formula  symmetry  system  functional  result
La3NTe3  C2/m  -  r2SCAN+rVV10  nearest-neighbour bond length d(La–N) 2.30 Å; nearest-neighbour bond length d(La–Te) 3.17 Å
Gd₆RuS₁₄Si₂  P3, trigonal  99Ru Mössbauer spectrum  r²SCAN  Ru isomer shift δ (vs. Ru metal) -0.73 mm/s; Ru quadrupole interaction eQV_zz -0.03 mm/s; principal component of the electric field gradient at the ruthenium site -0.34 ×10²¹ V/m²; (V_xx − V_yy)/V_zz at the Ru site 0.08
CaMoO₈P₂  C2/m, monoclinic  -  r2SCAN+U  average spin moment per Mo atom including induced moments 2 Bohr magnetons
La4Ni2Al5  P2/m  -  r²SCAN  real permittivity ε′ at 633 nm -4.9; ε_2 at 633 nm 18
BaSrMg2  P4/mmm  -  r²SCAN  mean net atomic charge of Ba from Bader analysis 0.90 e; mean net atomic charge of Sr from Bader analysis 1.13 e; mean net atomic charge of Mg from Bader analysis -1.01 e
V4Cr3Ru2  P-3m1  -  r²SCAN  ΔE_f -0.20 eV atom⁻¹
BaIn₈Ni₂O₁₅  Cmc2₁, orthorhombic  -  r2SCAN+U  ΔE_f -1.90 eV atom⁻¹
Y(CO3)F  P-62m  -  r²SCAN  hole mass parallel to the c-axis 0.86 m_0
FeCo2  I4/mmm  -  r²SCAN  interband ε_2 at 3 eV 15; interband ε_2 at 5 eV 4.9
Cu₃Te₄  C2/m, monoclinic  -  r²SCAN  unscreened intraband plasma energy 5.89 eV; minimum unscreened ħω_p over polarizations 5.18 eV; energy of the lowest-lying plasmon 17.32 eV; plasmonic quality factor −ε_1/ε_2 at 633 nm 2.1; percentage of solar radiation absorbed by an opaque slab 25 %; luminous transmittance of a 10 nm thick film 48 %
FrAmNb2O7  Pmc21  -  r²SCAN  mean net atomic charge of Fr from Bader analysis 0.91 e; mean net atomic charge of Am from Bader analysis 2.12 e; mean net atomic charge of Nb from Bader analysis 2.82 e; mean net atomic charge of O from Bader analysis -1.24 e
CuLaZr  Cmcm, orthorhombic  -  r²SCAN  average volume per atom 23.7 Å³ per atom
Co₂CrO₂₄P₆V₃  P1, triclinic  -  r2SCAN+U  ΔE_f -2.38 eV atom⁻¹
AuPd₂RhSc₄  R3̄m, rhombohedral  -  r²SCAN  bandgap calculated with spin–orbit coupling (SOC) 0.00 eV
FSe  P1, triclinic  -  r2SCAN+rVV10  Se 4p orbital occupancy per atom 3.3; band center ε_4p − E_VBM of occupied Se states -3.13 eV; F 2p orbital occupancy per atom 5.3; band center ε_2p − E_VBM of occupied F states -5.16 eV
O₁₁P₂Te₃  P2₁/c, monoclinic  -  r²SCAN  hole mass along the b-axis 3.5 m_0; hole effective mass at 23° from the normal to the ab plane 11 m_0; hole effective mass at 12° from [101̄] 25 m_0